DFT results

Within Boltzmann equation in r²SCAN, Mn3FeS6 [P1] (temperature: 300) (remark: without scattering by spins) is found to have a r2SCAN BTE lattice thermal conductivity at 300 K, averaged over x, y and z of 1.97 W/m·K, a minimum principal component of κph(300 K) from the BTE at the r²SCAN level of 1.59 W/m·K and a κph anisotropy ratio (max/min, 300 K, r2SCAN-BTE) of 1.47. Co2VAl [Fm-3m] (temperature: 300) was studied in Boltzmann equation in r²SCAN (remark: without scattering by electrons or spins; metallic, and in good metals electrons carry most of the heat; the lattice part leaves out scattering by electrons, so may be too high), where its r2SCAN BTE lattice thermal conductivity at 300 K, averaged over x, y and z equals 40.53 W/m·K, its minimum principal component of κph(300 K) from the BTE at the r²SCAN level equals 40.53 W/m·K and its κph anisotropy ratio (max/min, 300 K, r2SCAN-BTE) equals 1.00.